Simulation summary

tetragonal Cu8Ni2RhRu (I4/mmm)
functional: HSE06
remark: doubtful
energy of mixing from RhNiCu4 and RuNiCu4 in the P4/mmm structure: -47.02 meV/atom